{"formula": "SnSi3Ge3C", "sg": "Cm, monoclinic", "xc": "GGA-PBEsol", "remark": "doubtful: the cell and its end members may not have kept one structure", "energy of mixing from SnSi3Ge4 and SnSi3C4 in the Cm structure [meV/atom]": 124.4}